{"compound": "LuCuIn", "space_group": "P6̄2m, no. 189", "method": "DFT (r2SCAN)", "remark": "doubtful", "DOS within ~0.2 eV of EF [states/eV per atom]": 0.366}
{"compound": "La₂AgNi₃As₄", "space_group": "P4̄m2, no. 115", "method": "MACE-MPA-0 (machine-learned potential)", "V/N [Å³ per atom]": 18.4}
{"compound": "Hf₂MnCo₃", "space_group": "R3̄m, no. 166", "method": "DFT (PBEsol)", "DOS within ~0.4 eV of EF [states/eV per atom]": 1.121, "spin polarization P close to the Fermi level [%]": 1.85, "maximum site-projected spin moment [μB]": 1.854}
{"compound": "Ca₃Cu₂Zn₂Sb₄", "space_group": "P3̄m1, no. 164", "system": "neutral zinc-on-antimony antisite defect (4-fold site), supercell size: 44 atoms", "method": "HSE03", "DOS within ~0.4 eV of EF [states/eV per atom]": 0.149}
{"compound": "Ti5ZnAl2", "space_group": "C2/m", "system": "Cd substituting for Al, 1 in 8", "method": "vdW-DF2", "DOS within ~0.4 eV of EF [states/eV per atom]": 1.042}
{"compound": "BaSbH", "space_group": "P1, no. 1", "method": "DFT (PBEsol)", "calculated VBM–CBM gap [eV]": 0.27}
{"compound": "TiWN", "space_group": "I4₁md, no. 109", "system": "sulfur incorporated on the nitrogen sublattice, on 1 of 10 sublattice sites", "method": "PET-MAD-S 1.6 (machine-learned potential)", "energy of substitution [eV]": 3.20}
{"compound": "rock-salt CrN", "space_group": "Fm-3m", "system": "In substituting for Cr, 1 in 16", "method": "DFT (PBEsol)", "remark": "not the ground state; doubtful", "total magnetic moment per cell [μB]": 28.99}
{"compound": "Pb₅SnS₂Te₄", "space_group": "Pm, no. 6", "system": "neutral sulfur-on-tellurium antisite defect (site 1 of 4), supercell size: 24 atoms", "method": "DD-RSH-CAM", "calculated largest eigenvalue gap in the neighborhood of the Fermi level [eV]": 0.624, "calculated gap between the highest occupied and lowest unoccupied levels [eV]": 0.624}
{"compound": "Al₄As₃Sb", "space_group": "Cm, no. 8", "system": "sulfur incorporated on the arsenic sublattice (site 3 of 4), on 1 of 12 sublattice sites", "method": "r2SCAN+SOC", "remark": "doubtful: it includes the strain energy of another functional's geometry", "energy of substitution [eV]": 0.49}
{"compound": "Ba₂InSbSe₅", "space_group": "P2₁, no. 4", "system": "aluminum incorporated on the indium sublattice, with 25% aluminum", "method": "DFT (PBEsol)", "unit-cell parameter a [Å]": 4.255, "unit-cell parameter b [Å]": 12.98, "unit-cell parameter c [Å]": 9.675, "mean dopant-site bond length (CN = 4) [Å]": 2.435, "per-atom volume change ΔV/V0 [%]": -0.627}
{"compound": "RuCoGaGe", "space_group": "F4̄3m, no. 216", "method": "AM05", "DOS within ~0.4 eV of EF [states/eV per atom]": 0.490}
{"compound": "La3IrSn3Ge2", "space_group": "P-62m", "method": "PET-OMat-S (machine-learned potential)", "V/N [Å³ per atom]": 25.5}
{"compound": "Al₃B₂P₄As (0 1 0) surface", "space_group": "Cm, no. 8", "system": "5.3 Å thick", "method": "r2SCAN+D3(BJ)", "electron affinity χ [eV]": 5.24}
{"compound": "Ni₅Ge (1 1 0) surface", "space_group": "Cmme, no. 67", "system": "4.0 Å thick", "method": "HSEsol", "remark": "doubtful: it includes the strain energy of another functional's geometry", "E_surf [J/m2]": 1.68}
{"compound": "ZrS₂ (0 0 1) surface", "space_group": "Fd3̄m, no. 227", "system": "7.7 Å thick", "method": "MACE-MPA-0+D3(BJ) (machine-learned potential)", "E_surf [J/m2]": 0.65}
{"compound": "Sc₂CoAl₃", "space_group": "P6₃/mmc, no. 194", "method": "DFT (r2SCAN)", "unit-cell parameter a [Å]": 5.262, "unit-cell parameter c [Å]": 8.234}
{"compound": "AgCd₂AlS₄", "space_group": "I4̄2m, no. 121", "method": "PET-MAD-S 1.6 (machine-learned potential)", "polycrystalline shear modulus in the Voigt-Reuss-Hill approximation [GPa]": 18.50, "isotropic Young's modulus in the Voigt–Reuss–Hill (VRH) scheme [GPa]": 50.51, "elastic modulus C11 [GPa]": 79.97, "elastic modulus C12 [GPa]": 54.94, "elastic modulus C13 [GPa]": 55.42, "elastic modulus C33 [GPa]": 71.75}
{"compound": "Zn₂Si₃₃C₃₅", "space_group": "P1, no. 1", "system": "middle impurity pair", "method": "DFT (r2SCAN)", "total magnetic moment per cell [μB]": 3.903, "maximum site-projected spin moment [μB]": 0.319, "energy change ΔE on forming the pair from isolated defects [eV]": -0.171}
{"compound": "Pd₆CuAl₂", "space_group": "Fmmm, no. 69", "method": "DFT (PBEsol)", "DOS within ~0.2 eV of EF [states/eV per atom]": 0.343, "polycrystalline shear modulus in the Voigt-Reuss-Hill approximation [GPa]": 63.33, "isotropic Young's modulus in the Voigt–Reuss–Hill (VRH) scheme [GPa]": 170.4, "Poisson's ratio (Hill)": 0.345, "isotropic aggregate VP [km/s]": 5.164, "speed of sound (shear waves, polycrystal) [km/s]": 2.510}
{"compound": "POF", "space_group": "P2₁, no. 4", "system": "neutral missing oxygen atom, supercell size: 36 atoms", "method": "HSE06+D3", "calculated largest eigenvalue gap in the neighborhood of the Fermi level [eV]": 4.228, "calculated gap between the highest occupied and lowest unoccupied levels [eV]": 4.228}
{"compound": "LaRh6Sn4", "space_group": "P-6m2", "system": "In substituting for Sn (9-fold site), 1 in 12", "method": "DFT (PBEsol)", "DOS within ~0.4 eV of EF [states/eV per atom]": 0.512}
{"compound": "La₄Ni₃Pb₄", "space_group": "R3, no. 146", "method": "hybrid DFT (HSE06)", "DOS within ~0.4 eV of EF [states/eV per atom]": 0.511}
{"compound": "MnAl", "space_group": "Pm3̄m, no. 221", "system": "zinc incorporated on the aluminum sublattice, on 1 of 16 sublattice sites", "method": "DFT (PBEsol)", "remark": "doubtful", "total magnetic moment per cell [μB]": 30.24}